DFT results

As measured, ZnSe0.5Te0.5 (alloy, F-43m) has a band gap of 2.3 eV. HSE06 gives trigonal Zn<sub>2</sub>SeTe in P3m1 a calculated smallest direct gap of 1.245 eV.
PET-OMAD-S (machine-learned potential) gives rhombohedral WRuN<sub>2</sub> in R-3m an energy of formation of 0.27 eV/atom.
GGA-PBEsol gives hexagonal AuCaAs in P6<sub>3</sub>/mmc an energy of formation of -0.89 eV/atom.
GGA-PBEsol gives rhombohedral AlGa<sub>2</sub>InO<sub>6</sub> in R3 (+3% equibiaxial strain in (0001)) a calculated smallest direct gap of 1.950 eV.